DFT results

Sc5Ge3 (P63/mcm), ruthenium replacing germanium (Ru_Ge), sublattice concentration 1/12 by r2SCAN meta-GGA -> lattice parameter along the a axis 7.917 Å, lattice parameter c 5.896 Å, average distance from the dopant site to its 11 nearest neighbors 2.916 Å, relative variation of the volume per atom -0.269 %
CaLa2O4 (Fd-3m) by HSE06 hybrid DFT -> lattice parameter along the a axis 10.13 Å
WO3 (P-421m), iridium replacing tungsten (Ir_W), sublattice concentration 1/8 by r2SCAN meta-GGA -> lattice parameter along the a axis 7.565 Å, lattice parameter c 3.870 Å, average distance from the dopant site to its 6 nearest neighbors 1.904 Å, relative variation of the volume per atom -0.721 %
Mg3Ir2PtIn3 (P-62m) by r2SCAN meta-GGA -> lattice parameter along the a axis 7.600 Å, lattice parameter c 3.182 Å
B5N3PAs (Imm2), selenium replacing phosphorus (Se_P), sublattice concentration 1/5 by r2SCAN meta-GGA -> lattice parameter along the a axis 2.868 Å, lattice constant b 2.873 Å, lattice parameter c 20.36 Å, average distance from the dopant site to its 4 nearest neighbors 1.964 Å, relative variation of the volume per atom 0.776 %
In2GaPAs2 (P1) by r2SCAN meta-GGA -> lattice parameter along the a axis 5.884 Å, lattice constant b 7.226 Å, lattice parameter c 8.326 Å
MnRh (Pm-3m), ruthenium replacing rhodium (Ru_Rh), sublattice concentration 1/16 by DFT (PBEsol) -> lattice parameter along the a axis 2.985 Å, average distance from the dopant site to its 8 nearest neighbors 2.579 Å, relative variation of the volume per atom -0.257 %
LaAg2Zn2, (100) slab, roughly 8 angstroms thick, using the ordered phase's crystallographic axes by DFT (PBEsol) -> lattice parameter along the a axis 4.262 Å, lattice constant b 11.05 Å, avg. NN distance r_NN 2.659 Å, thickness t measured between outermost atomic centres 6.506 Å
Ir4Zn3Si (I4/mmm) by r2SCAN meta-GGA -> lattice parameter along the a axis 4.206 Å, lattice parameter c 12.00 Å
zircon ScVO4, palladium replacing vanadium (Pd_V), sublattice concentration 1/8 by r2SCAN meta-GGA -> lattice parameter along the a axis 6.784 Å, lattice parameter c 6.169 Å, average distance from the dopant site to its 4 nearest neighbors 1.861 Å, relative variation of the volume per atom 0.955 %
Ti5Ta5W2 (C2/m) by r2SCAN meta-GGA -> lattice parameter along the a axis 13.77 Å, lattice constant b 4.580 Å, lattice parameter c 7.957 Å
YbCuAs2 (P4/nmm), germanium replacing arsenic (Ge_As) (8-fold site), sublattice concentration 1/16 by r2SCAN meta-GGA -> lattice parameter along the a axis 3.891 Å, lattice parameter c 9.771 Å, average distance from the dopant site to its 8 nearest neighbors 2.895 Å, relative variation of the volume per atom 0.041 %
WMoS2Se2 (Pmn21), niobium replacing tungsten (Nb_W), sublattice concentration 1/4 by r2SCAN+rVV10 -> lattice parameter along the a axis 3.265 Å, lattice constant b 12.76 Å, lattice parameter c 5.644 Å, average distance from the dopant site to its 6 nearest neighbors 2.501 Å, relative variation of the volume per atom 0.369 %
MoAl4 (P1) by r2SCAN meta-GGA -> lattice parameter along the a axis 5.194 Å, lattice constant b 5.239 Å, lattice parameter c 9.230 Å
Be2Zn5S4Se3 (R3m), bismuth replacing selenium (Bi_Se) (site 1 of 3), sublattice concentration 1/9 by r2SCAN meta-GGA -> lattice parameter along the a axis 3.799 Å, lattice parameter c 66.17 Å, average distance from the dopant site to its 4 nearest neighbors 2.543 Å, relative variation of the volume per atom 1.603 %
Ta2O5 (Cmcm) by r2SCAN meta-GGA -> lattice parameter along the a axis 3.805 Å, lattice constant b 10.02 Å, lattice parameter c 10.31 Å